According to RPBE//rev-vdW-DF2, the reaction SiH4* → SiH3* + H* on Si-terminated MnP-type RhSi(011) (axes b < a < c) precovered with 15.2 Si per nm² (1.58 nm² cell) has an E_TS − E(separately adsorbed products) of 1.87 eV and a transition-state energy relative to the gas-phase reactant of 0.96 eV.
At the optB88-vdW//rev-vdW-DF2 level, SiF4* dissociation to SiF3* + F* over F-precovered (9.6 nm⁻²), Si-terminated tetragonal WSi2(112) (supercell area of 1.24 nm²) (remark: the same calculation in rev-vdW-DF2 missed its lab check on clean surfaces' barriers; the surface itself rearranges; the layer rearranges into a higher form than its reference, and a lower one may exist; an adsorbed state may be short-lived; may include a further rebuilding of the surface) shows an E_TS − E(separately adsorbed products) of 1.40 eV.
According to optB88-vdW//rev-vdW-DF2, SiH2I2(ad) → SiH2I(ad) + I(ad) on Co/Si-terminated CoSi(100) precovered with CO at 3.4 × 10¹⁴ cm⁻² (supercell area of 1.17 nm²) (remark: the same calculation in rev-vdW-DF2 missed its lab check on clean surfaces' barriers) has an E_TS − E(separately adsorbed products) of 1.04 eV, a transition-state energy relative to the gas-phase reactant of -1.92 eV and a ΔE_TS relative to the clean surface (gas-phase reference for both) of 0.37 eV.
At the RPBE//rev-vdW-DF2 level, the reaction OH* → H* + O* on Al/Rh-terminated RhAl(110) precovered with 5.9 Al(CH3) per nm² (supercell area of 1.01 nm²) (remark: an adsorbed state may be short-lived; the layer rearranges into a higher form than its reference, and a lower one may exist; only an estimate, as no saddle converged) shows an E_TS − E(separately adsorbed products) of 0.54 eV.
At the r2SCAN+rVV10//rev-vdW-DF2 level, SiH2Cl2(ads) → SiH2Cl(ads) + Cl(ads) on Si-terminated IrSi(011), axes b < a < c, at an F precoverage of 5.1 nm⁻² (supercell area of 1.57 nm²) (remark: the same calculation in rev-vdW-DF2 missed its lab check on clean surfaces' barriers; only an estimate, as no saddle converged) shows an E_TS − E(separately adsorbed products) of 1.18 eV.
According to optB88-vdW//rev-vdW-DF2, the reaction H2* → 2 H* on Ru/Si-terminated CsCl-type RuSi(110) precovered with 14.4 Si per nm² (0.97 nm² cell) (remark: the same calculation in rev-vdW-DF2 missed its lab check on clean surfaces' barriers; the surface itself rearranges) has an E_TS − E(separately adsorbed products) of 1.47 eV.
According to rev-vdW-DF2, O2(ad) → 2 O(ad) on the dmpd-precovered Ru(10-15) surface, 1.2 dmpd per nm² (1.69 nm² cell, dmpd: 2,4-dimethylpentadienyl) (remark: this method missed its lab check on clean surfaces' barriers) has an E_TS − E(separately adsorbed products) of 3.55 eV.
According to r2SCAN+rVV10//rev-vdW-DF2, the reaction Si2H6* → SiH3SiH2* + H* on Si-terminated Mo3Si(110) precovered with 5.9 I per nm² (1.35 nm² cell) (remark: the same calculation in rev-vdW-DF2 missed its lab check on clean surfaces' barriers; getting through the layer probably has a higher barrier) has an E_TS − E(separately adsorbed products) of 0.31 eV and a transition-state energy relative to the gas-phase reactant of 0.12 eV.
According to rev-vdW-DF2, SiCl4* dissociation to SiCl3* + Cl* on the (100) face of Ni-terminated δ-Ni2Si, axes chosen so that b < a < c, carrying 13.4 Si per nm² (supercell area of 1.05 nm²) (remark: this method missed its lab check on clean surfaces' barriers; the surface itself rearranges; the saddle is mainly another motion than the bond's breaking) has an E_TS − E(separately adsorbed products) of 2.03 eV.
At the rev-vdW-DF2 level, Cl loss from Al(CH3)2Cl* to give Al(CH3)2* and Cl* on the Al-terminated (110) facet of Al3Ta already carrying 8.6 C adatoms per nm² (supercell area of 1.4 nm²) (remark: this method missed its lab check on clean surfaces' barriers; the surface itself rearranges; the layer rearranges into a higher form than its reference, and a lower one may exist; the layer rearranges into a lower form than its reference; the layer has a lower arrangement that the search missed; may include a further rebuilding of the surface; further bonds break past the saddle) shows an E_TS − E(separately adsorbed products) of 1.11 eV.
According to RPBE//rev-vdW-DF2, HCHO* dissociation into HCO* + H* on the Mo(110) surface at an acac coverage of 2.3 nm⁻² (1.75 nm² cell, acac: acetylacetonate) (remark: the layer rearranges into a higher form than its reference, and a lower one may exist; the layer has a lower arrangement that the search missed) has an E_TS − E(separately adsorbed products) of 0.59 eV.